Simulation summary

## Ba4Ta6O13 (I4/mmm)
DFT (r2SCAN) results
shear modulus of elasticity: 88 GPa
elastic modulus (E): 224 GPa

## Mn3H13P7O17 (P1, no. 1)
r2SCAN+U+rVV10 results
shear modulus of elasticity: 7 GPa
elastic modulus (E): 18 GPa

## BaTi8NbGa26AlO5 (I4mm), (001) surface
RPBE results
H adsorption energy (RPBE): 0.16 eV
OH adsorption energy (RPBE): -0.04 eV

## MgPd5Si (P4/mmm)
DFT (r2SCAN) results
net spin moment: 0.00 μB per atom

## Ag8CrV7F48 (C2/m, no. 12)
hybrid DFT (HSE06) results
calculated E_gap: 0.00 eV

## TlTaF6 (R-3m, no. 166)
DFT (r2SCAN) results
shear modulus of elasticity: 8 GPa
elastic modulus (E): 21 GPa

## Ti5Mo2Zn2C6 (R-3m, no. 166)
DFT (r2SCAN) results
average volume per atom: 11.2 A^3/atom

## KV6Si8O24 (C2/m, no. 12)
DFT (r2SCAN) results
remark: the magnetic order is undecided
energy of the lowest non-ferromagnetic order relative to the ferromagnetic state: -75 meV per magnetic atom

## Ta3Co2Si (Fd-3m, no. 227)
DFT (r2SCAN) results
density ρ: 13.38 g/cm^3
energy relative to the most stable decomposition products: 71 meV/atom
E_coh per atom: 6.70 eV per atom
total DOS at the Fermi energy: 0.74 per eV per atom

## GaVI2Br (Cmcm, no. 63)
hybrid DFT (HSE06) results
calculated E_gap: 2.80 eV

## Cu6Al19S32 (P-42m, no. 111)
DFT (r2SCAN) results
formation energy: -1.11 eV per atom

## Tl4WO5 (P4/n, no. 85)
DFT (r2SCAN) results
net spin moment: 0.00 μB per atom